When the etch step (*O)3Si(OSi(CH3)3) + HF(g) + H2O(g) → (*O)2SiF(OSi(CH3)3) + *OH + H2O(g) (HF breaking the Si-O back bond, with H2O as the proton's relay) on a-SiO2 slab with a trimethylsilyloxy surface density of 2.1/nm² and a surface OH density of 2.1/nm² (scission of the 1.61 Å bond at the Si with starting Si-O bonds of 1.59, 1.61, 1.65 and 1.65 Å, in-plane cell area 1.45 nm²) is calculated with rev-vdW-DF2//r²SCAN+rVV10 (remark: r2SCAN+rVV10 missed its lab check on barriers; one patch of a glass that a learned potential made; one site of one small amorphous model; the saddle covers only part of the step), the activation energy from the adsorbed state is 0.91 eV, the barrier height relative to the separated reactants is -0.16 eV and the backward barrier from the surface-bound products is 0.43 eV.
When the reaction SnI* + 3 F* → Sn vacancy + SnF3I(g) at a top Sn atom (originally bonded to 5 O and 1 F) on fluorinated rutile SnO2(110) surface with F coverage of 9.3 nm⁻² (surface area of 1.29 nm² per cell) is calculated with rev-vdW-DF2//r²SCAN+rVV10 (remark: not checked against measurements; sensitive to the slab's thickness), the E_des of the etch product is 4.44 eV.
When Er replacing Ta in ferroelectric LiTaO3 (each chemical potential set to the energy per atom of the pure element) is calculated with rev-vdW-DF2 with HSE06 band edges (remark: the guest's 4f shell is frozen; not checked against measurements), the defect formation energy at mid-gap is 1.61 eV and the stable charge state q at midgap EF is -2 e.
When the reaction SiH3* → SiH2* + H* (decomposition of an adsorbed fragment; the group's H moves to a surface Al atom that is two bonds from its site, and its Si atom bonds to a surface As atom that is three or more bonds from its site) at two bonded surface atoms (Al-SiH3 and As-H) on otherwise uncovered AlAs(110) (in-plane supercell area of 1.36 nm²) is calculated with HSE06-D3(BJ)//r²SCAN+rVV10 (remark: r2SCAN+rVV10 missed its lab check on barriers), the energy barrier is 0.86 eV and the reverse activation energy is 0.85 eV.
We ran ωB97X-D3(BJ) on the reactant complex of the gas-phase oxygen transfer WCp2 + N2O → WOCp2 + N2 (triplet state) and found that its relative entropy at 298 K and 1 bar (vs. separated reactants) is -114.9 J/(mol K), its Hirshfeld partial charge summed over the first reactant's atoms is -0.01 e and its sum of atomic spin populations over the first reactant is 1.99.
We ran PBEsol ΔSCF on HSE06 geometries on a Ga atom (bonded to 1 Ga at 2.37 Å and 3 As at 2.48 to 2.50 Å; bonded to the added Ga; 6.3 Å into the Al0.25Ga0.75As from the interface) at Ga on As's site (charge -2; 5.0 Å into the Al0.25Ga0.75As from the interface) in a stack of epitaxial Al0.25Ga0.75As on GaAs(001) with no misfit strain relaxation (remark: atoms' shifts narrowly missed their lab check; one small model of the interface; the alloy is an ordered stand-in) and found that its Ga 2p core-level shift relative to the same atom in the defect-free structure is -1.06 eV, its initial-state contribution to the Ga 2p core-level shift relative to the same atom without the defect is -1.00 eV and its final-state relaxation contribution to the Ga 2p BE shift vs. the same atom with no defect is -0.06 eV.
When the band of the rock of SiH2 bonded to two Si (mixed with the wag of H bonded to two Si; motion of the slab's own bonds; one mode per cell) at the reacting site after the step Si2H6(g) → Si2H5* + H* (at the two atoms of one dimer (bare Si and bare Si)) on bare Si(001)-2×1 (in-plane cell area of 2.4 nm²) is calculated with r²SCAN+rVV10 (remark: not checked against measurements; the product may have lower forms), the per-cell infrared absorption intensity for light polarized normal to the surface is 1.9 km/mol.
We ran r2SCAN meta-GGA on K replacing W in W2N (I41/amd, No. 141) and found that its net Bader charge of potassium is 0.54 e, its μ(K) is 0 μB, its relaxation volume is 9.5 Å³, its shortest K-N interatomic distance is 2.32 angstrom and its shortest K-W interatomic distance is 2.91 angstrom.
We ran DFT (PBEsol) on Ni_6/TiO2(110) (rutile, clean surface) (prior to any reaction with the substrate) (remark: the same calculation in r2SCAN+rVV10 missed its lab check; depends on the slab's thickness) and found that its energy of the heaped or upright form relative to the flat-lying form is -0.26 eV.
When the reaction W-O + H2S → W-SH + H-O of one molecule with one W-O bond in WO3 in non-crystalline form (lowest located in a site search for this bond type) is calculated with r²SCAN on r²SCAN+rVV10 geometries (remark: barely checked against measurements; a learned potential made the glass; its cells are open ones, with large voids; probably about 0.2 eV too low, to judge by coupled cluster on molecules; the search is unsure in glasses with a metal; the attacked bond doesn't fully break), the TS energy (relative to the isolated molecule and bare glass) is -0.03 eV.
We ran B3LYP-D4/C-PCM on the intermediate in the aqueous cleavage of the Ga-O bond of Ga(OH)2(H2O)-OIn(OH)2(H2O) (a cluster model of an oxide of In, Ga, Zn or Sn, such as IGZO or ITO) by HF with H3O⁺ (3 further explicit waters, etchant at 1 mol/L, its parts already together, a path on which the metal first binds the new group; at this point: with the bond whole and a new group other than water on the metal) and found that its Ga(central)–O(leaving) bond length is 1.885 angstrom, its Ga-F bond length (entering group) is 1.820 angstrom and its angle of the new bond relative to the bond to the leaving group is 109 deg.
We ran r²SCAN-D4//ωB97X-D3(BJ) on the complex formed between Ta(CH3)3Cl2 and GeH3 prior to the gas-phase abstraction yielding Ta(CH3)3Cl and GeH3Cl (S = 1/2) (remark: not checked against measurements; strong spin-orbit coupling is left out) and found that its enthalpy relative to the separated reactants at 298 K is -8.3 kJ mol⁻¹.
When an O atom (bonded to 1 In and 3 Ga; 2.87 Å from the defect) at an O vacancy holding one H (charge -1; as H on metal; the missing O was bonded to 3 Ga and 1 Zn; nearest metals Ga at 1.5 Å, Ga at 1.8 Å, Zn at 2.2 Å, Ga at 2.4 Å and Zn at 3.4 Å) in amorphous phase of In-Ga-Zn-O with 1:4:1 cation stoichiometry is calculated with LAK on r²SCAN geometries (remark: such values missed their lab check; a learned potential made the glass; it may ionize in a larger cell; metals trap two of the electrons, and in HSE06 such forms are almost never as stable as charge +1), the ¹⁷O QCC (C_Q) is 2.79 MHz.
When the neutral aqueous hydrolysis of SiH(OH)2-H at the Si–H bond (3 additional explicit water molecules, pure water, associative mechanism) is calculated with ωB97M-V/SMD//B3LYP-D4 (remark: this method missed its lab check; the change with temperature is unreliable), the Gibbs free energy of activation ΔG‡ at 80 °C for the greatest climb from the reactants or any previously reached minimum is 112.8 kJ mol⁻¹, the log10 k (Eyring, per bond, k in s⁻¹, 80 °C, pure water) is -3.8, the Gibbs free energy of activation ΔG‡ at 160 °C for the greatest climb from the reactants or any previously reached minimum is 126.4 kJ mol⁻¹ and the log10 k (Eyring, per bond, k in s⁻¹, 160 °C, pure water) is -2.3.
When ScPtGa (Pnma, No. 62) is calculated with r²SCAN + spin-orbit coupling (remark: not checked against measurements), the λep is 0.483, the λtr along the a axis is 0.576, the b-axis transport EPC constant is 0.480, the transport electron-phonon coupling strength λtr for current along c is 0.475 and the logarithmic mean phonon energy, ω_log is 10.8 meV.
When an O atom (bonded to 4 Zn; 3.79 Å from the defect) at interstitial H (charge -1; as a hydroxyl; nearest metals Zn at 2.3 Å, Zn at 2.3 Å, Zn at 2.4 Å, Zn at 2.4 Å and Zn at 2.5 Å) in amorphous GaZnO_x (Ga/Zn = 1/5) is calculated with HSE06 on r²SCAN geometries (remark: such values missed their lab check; a learned potential made the glass; it may ionize in a larger cell; metals trap two of the electrons, and in HSE06 such forms are almost never as stable as charge +1; includes a lasting rearrangement of the glass), the ¹⁷O QCC (C_Q) is 1.52 MHz.
When C replacing O in HfO2 (Pca21, No. 29) (4-fold Hf-coordinated O site, mean distance 2.18 Å, total magnetic moment 0 μB for q = +4 and 1 μB for q = +3, metastable configuration for q = +4) is calculated with HSE06 + one-dimensional multiphonon theory (remark: it has rearranged away from the named sites; the repulsion is overstated; depends on where the coupling is taken; such values missed their lab check badly, and real capture can be far faster), the hole-capture cross section of the +3 charge state at 300 K, direct multiphonon process is 8.9e-21 cm², the hole-capture cross section of the +3 charge state at 150 K, direct multiphonon process is 7.8e-23 cm², the hole-capture cross section of the +3 charge state at 450 K, direct multiphonon process is 1.2e-19 cm², the hole trapping coefficient at 300 K via direct multiphonon emission, trap charge state +3 prior to capture is 5.6e-14 cm³/s and the Ea(σp) near 300 K, q = +3 before capture is 0.17 eV.
We ran harmonic transition-state theory on optB88-vdW//rev-vdW-DF2 on the reaction Ir(MeCp)(cod)* + O* → Ir(MeCp)* + cyclo[CH(O)CH2CH2CHCHCH2CH2CH]* on Ir(111) precovered with 7.4 O per nm² (1.61 nm² cell, cod: 1,5-cyclooctadiene) (remark: the same calculation in rev-vdW-DF2 missed its lab check on clean surfaces' barriers; includes a transfer of charge that depends on the cell, and is probably overstated; DFT didn't follow the whole path; may be too fast, as any rise to the separated fragments isn't counted) and found that its log10 of the forward rate constant in s⁻¹ at 200 °C, per site at unit coverages is -11.3, its log10 of the forward rate constant in s⁻¹ at 300 °C, per site at unit coverages is -6.9 and its log10 of the forward rate constant in s⁻¹ at 400 °C, per site at unit coverages is -3.8.
When a perovskite cell of 8 CaTiO3 units with co-substitution of 1 Ti by Zn and 2 Ca by La (minimum-energy configuration among those sampled, fully optimized, P1 symmetry, a ≤ b ≤ c in pseudocubic notation, monodomain, clamped-cell response at 0 K) is calculated with DFT-LDA (remark: the same calculation in r2SCAN+rVV10 missed its lab check; the perovskite cell's tilts and polarity may come from its cation order; the cell is polar, so this may be a frozen ferroelectric's response; r2SCAN+rVV10 overestimates undoped CaTiO3's permittivity), the dielectric constant along a between fields of ±1 MV/cm is 107, the a-axis polarisation induced by a field of 1 MV/cm in the less polarisable sense is 9.18 μC/cm², the dielectric energy density under 1 MV/cm applied in the less polarizable sense along a is 4.21 J/cm³, the dielectric polarisation induced along a by a 1 MV cm⁻¹ field in the higher-permittivity sense is 9.50 μC/cm² and the energy storage density at 1 MV/cm along the a axis, in the softer sense is 4.42 J/cm³.
We ran HSE06 hybrid DFT on Ni on Y's site in cubic Y2O3 (Ia-3) (on the Y site with 6 O neighbours at a mean 2.28 Å, net spin 1 μB at charge -2 and 0 μB at charge -3, in a metastable form at charge -2) (remark: it has rearranged away from the named sites; the host also self-traps holes; such values missed their lab check) and found that its luminescence band width at 0 K for capture of a hole by the defect with charge -3 is 0.47 eV.
When an N atom (bonded to 2 C, and to Ta of the surface) of intact adsorbed pyridine on amorphous Ta2O5 with 4.7 OH groups/nm² (adsorbate coverage of 0.79 per nm²) is calculated with r²SCAN ΔSCF on r²SCAN+rVV10 geometries (remark: its lab check passed, but had no case like this; one small patch, and a learned potential made the glass; the surface is metastable, as it has a lower form), the N 1s binding energy (referenced to the vacuum level of the adsorbate-free surface, calibrated to one measured line) is 404.38 eV.
When Cl diffusion into the Co/Si-terminated CoSi2(110) surface (from the most stable adsorbed state of Cl to its most stable absorbed state at depth ≤ 2.15 Å, at 1.2 atoms/nm²) is calculated with r²SCAN+rVV10 + harmonic transition-state theory on rescaled rev-vdW-DF2 geometries and vibrations (remark: not checked against measurements; a lower route may have been missed; the saddle leads to a state with a displaced host atom), the log10 of the rate coefficient in 1/s at 200 °C is -63.5, the log10 of the rate coefficient in 1/s at 300 °C is -50.2 and the log10 of the rate coefficient in 1/s at 400 °C is -40.9.
We ran PBEsol ΔSCF on r²SCAN+rVV10 geometries on a C atom (in C4H10AlO; bonded to H, O and 2 C) of reacted AlMe2(OiPr) (split into C4H10AlClO (with Cl from the slab, with no bond to the surface) and CH3 (on Ge)) on Cl-terminated Si0.5Ge0.5(100)-(2×1) (one Cl per dimer atom) (adsorbate coverage of 0.82 per nm²) (remark: its lab check passed, but had no case like this; one random arrangement of the alloy; other products may be lower) and found that its C 1s binding energy (referenced to the vacuum level of the adsorbate-free surface, calibrated to one measured line) is 291.22 eV.
When the reaction PH3(g) → PH2* + H* (dissociative adsorption; PH2 goes to the Al atom and H to the As atom) at two bonded surface atoms (bare Al and bare As) on clean GaAs(110) (1.35 nm² cell) is calculated with ωB97M-V//r²SCAN+rVV10 (remark: r2SCAN+rVV10 missed its lab check on barriers), the activation energy from the adsorbed state is 1.67 eV, the transition state energy with respect to the isolated reactants is 0.71 eV and the reverse activation energy is 1.44 eV.